Simulation summary

| crystal | system | method | remark | log10 of the rate constant of crossing the barrier in s⁻¹ (from the adsorbed state, 300 °C) | log10 of the rate constant of crossing the barrier in s⁻¹ (from the adsorbed state, 400 °C) |
|---|---|---|---|---|---|
| amorphous SiO2 surface with 4.1 OH groups per square nanometer | reaction (O)2Zr(C5H5)(NMe2)* + H2O → (O)2Zr(C5H5)(OH)* + HNMe2 (co-reactant's ligand exchange; following O-H* + ZrCp(NMe2)3 → O-Zr(C5H5)(NMe2)2* + HNMe2 and then O-H* + O-Zr(C5H5)(NMe2)2* → (O)2Zr(C5H5)(NMe2)* + HNMe2; the grafted Zr is bonded to two O of the surface), cell area 1.45 nm² | transition-state theory on r²SCAN+rVV10 | this method missed its lab check on barriers; a higher saddle may lie on the way; one patch of a glass that a learned potential made; the reference surface relaxed to a lower form | 6.4 | 7.0 |